Computed values

* a-In–Ga–Zn–O with cation ratio In:Ga:Zn = 5:1:3, In atom (bonded to 6 O; 3.17 Å from the defect) at an O vacancy holding two H (charge 0; as two H on metals; the missing O was bonded to 2 In and 1 Zn; nearest metals In at 2.1 Å, In at 2.1 Å, Zn at 2.2 Å, In at 3.2 Å and Zn at 3.2 Å): r2SCAN meta-GGA (remark: not checked against measurements; a learned potential made the glass; with the core hole its sign may differ) ΔEB(In 1s, initial state) with respect to the pristine-film In average -0.07 eV, In 1s binding energy shift in the initial-state approximation, relative to the same atom without the defect 0.00 eV
* A15 Mo₃Ge in Pm3̄n, No. 223, (110) top surface, current in that plane and perpendicular to [001], single crystal with fully diffuse surfaces: r2SCAN + a Boltzmann size-effect model (remark: not checked against measurements; its bulk resistivity comes from a calculation that missed its lab check) ρ(295 K) of a square wire, w = h = 5 nm 32.7 μΩ·cm, ρ(295 K) of a square wire, w = h = 10 nm 23.6 μΩ·cm, ρ(295 K) of a square wire, w = h = 20 nm 19.1 μΩ·cm
* surface dissociation step Al(CH₃)₃Cl* + * → Al(CH₃)₃* + Cl* on Al/Rh-terminated RhAl(110): rev-vdW-DF2 transition-state Al–Cl bond length for the bond being broken 3.32 angstrom, magnitude of the imaginary vibrational wavenumber at the saddle point, slab kept rigid 74 cm^-1, net atomic Bader charges summed over the adsorbate in the transition state -0.32 e, change in forward activation energy on including zero-point energy -0.01 eV
* Hf₀.₅Zr₀.₅O₂ with the monoclinic P21/c structure, Al acceptors on 6.25% of the cation sublattice, O-site vacancies (1.56%) providing charge compensation, clamped to the polar phase's (111) plane at -2% biaxial strain, in its own lowest orientation, one quasi-random Hf15Zr15Al2O63 cell: r2SCAN+rVV10 (remark: the monoclinic phase is strongly distorted) effective coordination number around Al 4.9, mean bond distance of Al to its bonded neighbours 1.891 angstrom, effective coordination number around Hf 6.3, mean bond distance of Hf to its bonded neighbours 2.108 angstrom, effective coordination number around Zr 6.2, mean bond distance of Zr to its bonded neighbours 2.114 angstrom
* symmetric [11̄00] tilt GB on the (224̄3) plane in hcp Re: r2SCAN meta-GGA (remark: not checked against measurements; may depend on the cell's size) separation energy per unit area with respect to the crystal's relaxed free surfaces 5.83 J/m^2
* bare monoclinic ZrO2(-111), surface O atom (bonded to 2 Zr, and to C of the adsorbate; 0.1 Å above the adsorbate-free surface's top heavy atom) beside intact adsorbed hexafluoroacetylacetone (enol), coverage 0.75 per nm²: r2SCAN+rVV10 (remark: at best metastable, as a reacted form is lower) d_min(O–Zr) 2.15 angstrom, longest O–Zr bond length 2.26 angstrom, O(surface)-C(adsorbate) bond distance 1.39 angstrom
* protonolysis reaction SiH₂I₂(g) + HCOOH(g) → SiH₂IOCHO(g) + HI(g): PW6B95-D3(BJ)//ωB97X-D3(BJ) enthalpy of reaction at 298 K -3.2 kJ/mol
* the gas-phase oxygen transfer MoO2F2 + CO → MoOF2 + CO2: transition-state theory with Eckart tunneling on PW6B95-D3(BJ)//ωB97X-D3(BJ) (remark: the same calculation in ωB97M-V missed its lab check on rates; needs a change of spin, so may be far slower) log10(k∞/cm³ molecule⁻¹ s⁻¹) at 100 °C on the singlet surface -29.2, log10(k∞/cm³ molecule⁻¹ s⁻¹) at 200 °C on the singlet surface -25.8, log10(k∞/cm³ molecule⁻¹ s⁻¹) at 300 °C on the singlet surface -23.6, log10(k∞/cm³ molecule⁻¹ s⁻¹) at 400 °C on the singlet surface -22.1
* process e⁻ + HCOCl → ClCO⁻ + H (DEA, gas phase, product anion as loosely associated fragments): CCSD(T)//ωB97X-D3(BJ) (remark: not checked against measurements) thermodynamic energy threshold E_thr at 0 K 0.40 eV
* antiparallel bilayer of SnS2 on HfS2 in AbC CbA stacking, sites lettered from the bottom, anions in capitals, strained to a common lattice: rev-vdW-DF2 (remark: not checked against measurements) electrostatic potential of the top vacuum region relative to the bottom one 64.5 mV
* surface reaction SiH₃CH₃(a) → SiH₂CH₃(a) + H(a) on the Si termination of HfSi(210) (unit cell axes b < c < a): optB88-vdW//rev-vdW-DF2 (remark: not checked against measurements) energy of reaction with all species adsorbed separately -0.04 eV
* amorphous InGaZnO₄ capped with amorphous SiO₂, O vacancy with added 2 H (charge +2; 1.0 Å into the amorphous SiO2 from the interface; nearest its centre are H at 1.3 Å, Si at 1.6 Å and O at 1.8 Å) in a stack: PBEsol on HSE06 geometries (remark: atoms' shifts narrowly missed their lab check; one small model of the interface; includes a wider rearrangement of the stack) initial-state shift in the 1s binding energy of one oxygen atom caused by the defect centered 2.5 Å away 0.90 eV, initial-state shift in the 1s binding energy of one oxygen atom caused by the defect centered 2.8 Å away 1.21 eV, initial-state shift in the 1s binding energy of one oxygen atom caused by the defect centered 3.1 Å away 0.76 eV, change in O 1s binding energy on introducing the defect (initial-state model, single atom, lower in value of 2 kinds of site 3.2 Å from the defect centre) 0.31 eV, initial-state O 1s core-electron binding energy shift (ΔCEBE) induced by the defect on one atom lying 3.2 Å from its centre, the higher in value of 2 classes at that radius 0.51 eV, initial-state shift in the 3d binding energy of one indium atom caused by the defect centered 3.4 Å away 1.47 eV
* o-HfO₂ in Pca2₁, No. 29, Al on the Hf site, charge +1, spin 1, about C1 symmetry, nucleus: Al with 6 O at 1.92 to 2.02 Å, part of the defect, 1.96 Å from the atom with the most spin: DD-PBE0 on HSE06 geometries (remark: a lower, rearranged state exists; the electron may be partly the host's own) ²⁷Al quadrupolar coupling constant 6.29 MHz, site spin magnetisation (Voronoi-cell integration) -0.015 electrons
* Hf₀.₅Zr₀.₅O₂ with the monoclinic P21/c structure, Sr acceptors on 3.12% of the cation sublattice, O-site vacancies (1.56%) providing charge compensation, clamped to the polar phase's (001) plane at 0% biaxial strain, in its own lowest orientation, one quasi-random Zr16Hf15SrO63 cell: r2SCAN+rVV10 (remark: not checked against measurements) smallest pseudocubic lattice constant 5.046 angstrom, intermediate pseudocubic lattice constant 5.262 angstrom, largest pseudocubic lattice parameter 5.277 angstrom
* zincblende GaAs in F4̄3m, No. 216, P on the Ga site, charge +1, 1 unpaired electron, no free-carrier scattering, 1e20 defects/cm³, 300 K, relaxation-time approximation: PBEsol (partly with r2SCAN force constants) + T-matrix and Boltzmann transport (remark: the same calculation in r2SCAN missed its lab check on dopants that give free carriers; the defect's scattering is probably a little low; leaves out scattering by the defect's spin or reorientation; from a small supercell, whose images affect the defect strongly) 50% accumulation frequency of the lattice thermal conductivity 1.4 THz, MFP below which phonons contribute 50% of the lattice thermal conductivity 98 nm
* reaction Mo(PhEt)2* + O* → Mo(cyclo[C(CHCH3)CHCHCHCHCH])(PhEt)* + OH* on Mo(110) precovered with 4.6 O per nm², 1.75 nm² cell, PhEt: ethylbenzene: rev-vdW-DF2 (remark: this method missed its lab check on clean surfaces' barriers; the clean surface's cell may differ in width) ΔEa,app (covered − clean), with gas-phase reference states 0.79 eV